We ran HSE06 hybrid DFT on potassium copper fluoride (KCuF6) (space group #12) and found that its calculated lowest direct bandgap is 2.64 eV and its calculated band gap including spin-orbit coupling is 2.46 eV.